DFT results

According to PW6B95-D3(BJ)//ωB97X-D3(BJ), the gas-phase abstraction Nb(CH3)3Cl2 + O → Nb(CH2)(CH3)2Cl2 + OH (remark: the same calculation in ωB97M-V missed its lab check on transition metals' reaction enthalpies; a species has a lower, rearranged form) has a ΔH$_{rxn}$ at 298 K of -26.4 kJ/mol.

According to PBE0-D3(BJ)//ωB97X-D3(BJ), the reaction of NbI$_{5}$ with SiH$_{2}$Cl$_{2}$ to form Nb(SiHCl$_{2}$)I$_{4}$ and HI in the gas phase (remark: not checked against measurements; an atom bridges the metal and another atom in the product) has a ΔH$_{rxn}$ at 298 K of 69.9 kJ/mol.